Computed values

With DFT-r2SCAN, we obtain for WMnRuAl (F-43m) a K0 of 272 GPa.
Calculations on ordered BaAg2Sb0.5As1.5 (P-4m2) with DFT-r2SCAN yield a K0 of 63 GPa.
Calculations on YZrAu4Zn2 intermetallic (P4/mmm) with DFT-r2SCAN yield a K0 of 120 GPa.
Calculations on Sc6Rh7Al16 intermetallic (Fm-3m) with DFT-r2SCAN yield a K0 of 139 GPa.
With DFT-r2SCAN, we obtain for yttrium manganese silicide (YMnSi2) (P21/m) a K0 of 99 GPa.
Calculations on V4Ru5Ga (P4/mmm) with DFT-r2SCAN yield a K0 of 251 GPa.
Calculations on barium strontium bismuth oxide (Ba4SrBi3O12) (Im-3m) with DFT-r2SCAN yield a K0 of 111 GPa.
With DFT-r2SCAN, we obtain for barium copper gold phosphide (BaCuAuP) (P4/nmm) a K0 of 64 GPa.
With DFT-r2SCAN, we obtain for dysprosium vanadium boride (DyVB4) (Pbam) a K0 of 217 GPa.
Calculations on Ca3Mg11 intermetallic (Immm) with DFT-r2SCAN yield a K0 of 31 GPa.
Calculations on scandium chromium carbide (Sc2Cr2C3) (C2/m) with DFT-r2SCAN yield a K0 of 171 GPa.
With DFT-r2SCAN, we obtain for NbMo2 intermetallic (I4/mmm) a K0 of 240 GPa.
Calculations on yttrium scandium silver germanide (YScAg2Ge2) (P3m1) with DFT-r2SCAN yield a K0 of 92 GPa.
Calculations on YMg3Pd4 intermetallic (P4/mmm) with DFT-r2SCAN yield a K0 of 99 GPa.
Calculations on AgPN2 (I-42d) with DFT-r2SCAN yield a K0 of 198 GPa.
With DFT-r2SCAN, we obtain for Mg2ZrPd intermetallic (F-43m) a K0 of 91 GPa.